{"formula": "monocation [Y(C2H4NO2)(OH)(H2O)5]⁺ in water solution", "case": "dodecahedral, singlet, ligand bound by 1 amine N and 1 carboxyl O; ligand, in any protonation state: glycinate", "xc": "B3LYP-D4/C-PCM with 12 explicit outer waters", "Y–O(ligand carboxyl) bond distance (mean) [Å]": 2.364, "average bond distance between Y and the amine N of the ligand [Å]": 2.504, "average Y–O distance to the hydroxo ligands [Å]": 2.280, "mean yttrium–oxygen distance for inner-sphere water ligands [Å]": 2.450, "number of solute–H···OH₂ hydrogen bonds to the outer waters": 11, "number of hydrogen bonds donated to the solute by outer-shell water molecules": 6}